First-principles data

a-GaZnO (Ga:Zn = 1:2), O atom (bonded to 1 Ga and 3 Zn; 3.12 Å from the defect) at an O vacancy with one H 2.4 Å away (charge -1; as H on metal; the missing O was bonded to 1 Ga and 3 Zn; the metals nearest to the vacant site are Zn at 1.6 Å, Ga at 1.8 Å, Zn at 2.0 Å, Zn at 2.5 Å and Zn at 3.5 Å) | HSE06 on r²SCAN geometries (remark: such values missed their lab check; a learned potential made the glass; metals trap two of the electrons, and in HSE06 such forms are almost never as stable as charge +1) | quadrupole coupling C_Q of ¹⁷O: -3.67 MHz
a-GaZnO (Ga:Zn = 1:1), O atom (bonded to 2 Ga and 1 Zn; 2.89 Å from the defect) at interstitial H (charge +1; as a hydroxyl; nearest metals Ga at 2.4 Å, Ga at 2.5 Å, Ga at 2.6 Å, Zn at 2.9 Å and Zn at 3.1 Å) | HSE06 on r²SCAN geometries (remark: such values missed their lab check; a learned potential made the glass; includes a lasting rearrangement of the glass) | quadrupole coupling C_Q of ¹⁷O: 5.82 MHz